r2SCAN molecular dynamics predicts that the recoil ejection of GeCl from the surface of Si0.5Ge0.5(100) (2×1), H-capped on every dimer atom, with 4.9 nm⁻² of the H exchanged for Cl (kick along the outward normal to the group GeCl as a whole, which has 2 Ge-Ge and 1 Ge-Si bonds to the surface and whose Ge lies 2.06 Å below the highest atom, 1.22 nm² cell at 0 K, one trajectory after a recoil of 7.038 eV) has a largest displacement in the slab (as the GeCl comes clear) of 1.22 Å.

r2SCAN (VASP) predicts that interstitial Na at the coherent twin boundary on (111) in GaP (F-43m) (a rotation twin, charge +1, relative to its lowest site in the bulk on the polar fault's lower-energy side) (remark: not checked against measurements; uncertain by about 0.005 eV from the potential step across the fault) has a site energy (9.1 Å from the fault's middle towards the anion face, beside 4 P) of 0.150 eV.

r2SCAN predicts that Pd diffusion along the Σ11 (113)[1-10] symmetric tilt grain boundary in fcc Rh (remark: this method missed its lab check) has a migration barrier of the pair of substitutional Pd and a vacancy on Rh sites (along [1-10]) of 1.00 eV and a migration barrier of the pair of substitutional Pd and a vacancy on Rh sites (along [33-2]) of 1.91 eV.

RPBE//rev-vdW-DF2 predicts that I elimination from SiI2OC(CH3)(CHC(CH3)(O))* on Sc/Si-terminated ScSi(010), lattice axes ordered c < a < b, yielding SiIOC(CH3)(CHC(CH3)(O))* + I* (remark: not checked against measurements) has a reaction energy (each species adsorbed separately) of -1.25 eV.

HSE06 gives an O vacancy near the interface of orthorhombic HfO2(100) on amorphous SiO2 (1.8 Å into the orthorhombic HfO2 from interface 2, at a site bonded to 3 Hf) (remark: one site in one model; this method missed its lab check) an isotropic Hf-177 hyperfine coupling of the atom with the most spin (charge state -1) of 4.5 MHz.

HSE06 on r2SCAN geometries predicts that an O atom (of a hydroxyl; neighbours Zn at 2.02 Å (which has 5 O), In at 2.17 Å (5 O), In at 2.54 Å (6 O); H at 1.007 Å; 1.01 Å from the defect) at interstitial H (charge -1; as a hydroxyl; nearest metals Zn at 2.3 Å, In at 2.6 Å, Ga at 2.8 Å, In at 2.9 Å and Zn at 3.0 Å) in amorphous In-Ga-Zn oxide (In:Ga:Zn = 5:1:3) (remark: such values missed their lab check; a learned potential made the glass; it may ionize in a larger cell; metals trap two of the electrons, and in HSE06 such forms are almost never as stable as charge +1) has a quadrupole coupling C_Q of ¹⁷O of -3.79 MHz and a field-gradient asymmetry η of 0.46.

r2SCAN+rVV10 gives the etch step (*Ge)2(*GeH)Ge(OH) + H2O(g) → (*Ge)2Ge(OH)2 + *GeH2 (H2O breaking the Ge-Ge dimer bond) on Ge(100)-(2×1) saturated with coadsorbed OH and H (one of each per dimer, OH in a same-side arrangement along the row) (at the Ge that starts bonded to O at 1.80, Ge at 2.44, Ge at 2.45 and Ge at 2.51 Å, whose 2.51 Å bond breaks, 1.28 nm² cell) (remark: not checked against measurements) an adsorption energy before reaction (negative if bound) of -0.70 eV and a reaction energy (from the separated reactants to the product) of -0.23 eV.

RPBE//r2SCAN+rVV10 predicts that the reaction 1/2 H2(g) → H(surface) on initially bare Ru(10-10), after adsorbing 13.1 H per nm² (0.92 nm² cell) (remark: r2SCAN+rVV10 missed its lab check; r2SCAN+rVV10's magnetism here may be an artefact) has a mean reaction energy (from zero up to this coverage) of -0.39 eV and a mean reaction energy (from 8.7 per nm² up to this coverage) of -0.28 eV.

HISS gives an O vacancy near the interface of amorphous ZrO2 on amorphous Al2O3 (1.9 Å into the amorphous Al2O3 from interface 1, at a site bonded to 3 Al, Fermi level at the VBM of amorphous ZrO2, against O2 molecules) (remark: one site in one model; not converged with the cell's size; a lower structure may be missing; not checked against measurements) a formation energy (charge +2) of -3.72 eV.

r2SCAN + Landauer transport gives B solute at the Σ13(320)[001] symmetric tilt grain boundary of fcc Cu (interstitial, 1.45 solute atoms per nm²) (remark: this method missed its lab check on pure metals' clean boundaries; may not be converged) a specific resistance added to the clean boundary's of 0.059 fΩ m², a specific resistance of 0.177 fΩ m², a mean electron reflection probability of 17.1 % and a Landauer conductance per area of 0.9664 ×10¹⁵ S/m².

harmonic transition-state theory on optB88-vdW//rev-vdW-DF2 predicts that the reaction Ti(N(CH3)2)2Cl2* → Ti(N(CH3)2)2Cl* + Cl* on Al-terminated Al3Ti(110) precovered with 7.1 CH3 per nm² (1.4 nm² cell) (remark: the same calculation in rev-vdW-DF2 missed its lab check on clean surfaces' barriers; the layer has a lower arrangement that the search missed; the layer rearranges into a higher form than its reference, and a lower one may exist; the search may have missed a lower arrangement of the layer; the layer is metastable; any barrier to entering the layer is left out; only an estimate, as no saddle converged; may be too fast, as any rise to the separated fragments isn't counted) has a log10 of the reaction probability per collision from the gas (300 °C, if the layer doesn't block it) of -7.4.

TASK predicts that an N vacancy near the interface of pseudomorphic Al0.25Ga0.75N on GaN(0001) (1.0 Å into the Al0.25Ga0.75N from interface 1, the Ga face, (0001), of GaN against Al0.25Ga0.75N) (remark: one site in one model; shallow levels aren't counted) has a stable charge with the Fermi level at the VBM of GaN of 1 e and a stable charge with the Fermi level at the CBM of GaN of -1 e.

PBEsol ΔSCF on r2SCAN+rVV10 geometries gives a Mo atom (in F4Mo; bonded to 4 F, and to 2 Ta of the surface) of reacted MoF6 (split into F4Mo (on Ta) and 2 × F (on Ta)) on bare Ta(110) (coverage 0.81 per nm²) (remark: not checked against measurements; other products may be lower; less sure for a transition metal in a compound) a core-level Mo 3d5/2 binding-energy shift (relative to Mo bonded to 6 F in gaseous MoF6, after adding the adsorbate-free surface's work function) of -9.80 eV.

optB88-vdW//rev-vdW-DF2 gives the reaction AlH2(N(CH3)2)* → AlH(N(CH3)2)* + H* on Al/Cu-terminated η2-CuAl(001) (axes b < c < a) (remark: this method puts whole depositions too far uphill) a reaction energy (each species adsorbed separately) of 0.13 eV.

PBEsol on HSE06 geometries predicts that In on Sn's site next to Sb on Sn's site in rutile SnO2 (P42/mnm) (charge +1, spin 1/2, about Cs symmetry, nucleus: Sn with 6 O at 2.01 to 2.17 Å, 2.17 Å from the atom with the most spin) (remark: the isotropic part lacks core polarization) has an isotropic ¹¹⁹Sn hyperfine coupling a of 126 MHz and an axial ¹¹⁹Sn hyperfine coupling b (A∥ = a + 2b) of 3.12 MHz.

PBE0-D3(BJ)/SMD//B3LYP-D4 predicts that the aqueous cleavage of the Ga-N bond of Ga(NH2)2(NH3)-NHGa(NH2)2(NH3) (a cluster model of GaN) by F⁻ (3 further explicit waters, etchant at 1 mol/L, a path on which the metal first binds the new group) (remark: this method missed its lab check; the metal has fewer neighbors than in many solids, so may react far more easily than its film; the metal may hold too few waters; ωB97M-V's barriers on metals are below measured ones; forms with a further bridge, which can be much lower, were left out) has a Gibbs energy barrier at 25 °C (largest rise from the reactants or any minimum reached first) of 60.1 kJ/mol and a log10 of the Eyring rate per bond in s⁻¹ (25 °C, 1 mol/L of etchant) of 2.3.

r2SCAN on r2SCAN+rVV10 geometries predicts that one Ne atom in amorphous La2Si2O7 (at one cell's lowest site, centred 2.6 Å from the nearest atom of the undisturbed glass, closest contact Ne to O 2.61 Å) (remark: not checked against measurements; a learned potential made the glass; bonds of the glass change; counted from a lower form of the glass; a structure isn't fully relaxed) has a solution energy (from the free gas, negative if bound) of 0.14 eV.

r2SCAN on HSE06 geometries gives a silicon–oxygen divacancy (V(Si)–V(O)) in zircon-type ZrSiO4 (charge -1, spin 1/2, about C1 symmetry, nucleus: O with 2 Zr at 2.07 to 2.15 Å and 1 O at 2.23 Å, with the most spin) (remark: this charge is never the stable one; in a test radical the isotropic part was over 25% off the all-electron value) an isotropic ¹⁷O hyperfine coupling a of -109 MHz and an axial ¹⁷O hyperfine coupling b (A∥ = a + 2b) of -127 MHz.

RPBE on r2SCAN geometries predicts that Ta_i in amorphous TiN (relaxed from the largest voids, mean over sites) (remark: not checked against measurements; a learned potential made the glass; an estimate, as the glass settled further at some sites) has a solution energy (against bulk Ta) of 0.23 eV.

r2SCAN on HSE06 geometries predicts that the Ga–Ga complex (Ga(Si)–Ga(Si)) in 4H-carborundum (#186) (4H polytype, charge -1, spin 1/2, on the hexagonal site of Si and the hexagonal site of Si, about Cs symmetry, nucleus: Ga with 4 C at 1.98 to 2.03 Å, part of the defect, 2.01 Å from the atom with the most spin, mean of 2 alike) (remark: the isotropic part lacks core polarization; in a test radical the isotropic part was over 25% off the all-electron value) has an isotropic ⁶⁹Ga hyperfine coupling a of -99.1 MHz and an axial ⁶⁹Ga hyperfine coupling b (A∥ = a + 2b) of 21.0 MHz.

optB88-vdW//rev-vdW-DF2 predicts that SiH2I2 adsorbed on Si-terminated PtSi(011) (axes b < a < c) precovered with 15.8 Si per nm² (1.58 nm² cell) (remark: the same calculation in rev-vdW-DF2 missed its lab check on clean surfaces; the search may have missed a lower arrangement of the layer; it binds differently on the clean surface) has a change in adsorption energy from the clean surface (positive if weaker) of -0.07 eV.

RPBE predicts that Si at the Σ5 (210)[001] symmetric tilt boundary in body-centred cubic W (1.11 solute atoms per nm²) (remark: the same calculation in r2SCAN missed its lab check) has a segregation energy from its most stable site in bulk W (negative if bound) (most stable site) of -2.14 eV.

r2SCAN-D4/SMD//B3LYP-D4 gives Si-H oxidation at an edge SiH-H site of an H-terminated Si₁₀ cluster model of Si(100), by aqueous H2O2/NH3 (3 further explicit waters, etchant at 1 mol/L, its parts already together, multistep oxidation) (remark: this method missed its lab check; the change with temperature is unreliable) a log10 of the Eyring rate per bond in s⁻¹ (80 °C, 1 mol/L of preassociated etchant) of 2.3.

PBEsol gives the band of the O-H stretch of OH bonded to Si (one mode per cell) at the reacting site after the step O-MoOCl3* + H2S → O-MoOCl2(SH)* + HCl (earlier: MoOCl4 binds at O-H and loses Cl as HCl) on alpha-cristobalite SiO2 (101) surface carrying 4.9 × 10¹⁴ single silanols/cm² (1.6 nm² cell) (remark: the product may have lower forms) a mean length of the stretching bonds of 0.972 Å.